Computed values

PET-OMat-S (machine-learned potential) predicts that Ga2N3P3Sb4 (#156) (remark: doubtful: it includes the strain energy of another functional's geometry) has a formation energy of 0.25 eV/atom.